Formula, Symmetry, System, Method, Ionization energy [eV]
BaSeF (10-1) surface, "C2/m, No. 12", "terminated by Ba over Se, from the bulk band edges", HSE06 hybrid DFT, 4.60
AgP15 (1-11) surface, "P-1, No. 2", "terminated by 3 P over 3 P and 3 P, from the bulk band edges", HSE06 hybrid DFT, 5.55
Gd5Y3O12, I212121, "(101) surface, ending in GdO2 over O, from the bulk band edges", r2SCAN meta-GGA, 5.06
Sr3PdIrO6 (110) surface, "C2/c, No. 15", "terminated by O over Sr, from the bulk band edges", HSE06 hybrid DFT, 4.08
Ba2BiTaO6 (111) surface, "C2/m, No. 12", "terminated by O over O and O, from the bulk band edges", HSE06 hybrid DFT, 5.34
LaY3O6 (110) surface, "Ia-3, No. 206", "terminated by YO over O and Y2O2, from the bulk band edges", r2SCAN meta-GGA, 5.08
BeGeN2 (100) surface, "Pna2_1, No. 33", "terminated by BeGeN2 over BeGeN2, from the bulk band edges", HSE06 hybrid DFT, 6.62
TiVF6 (110) surface, "Fm-3m, No. 225", "terminated by 2 F over TiVF2, from the bulk band edges", r²SCAN+U, 5.43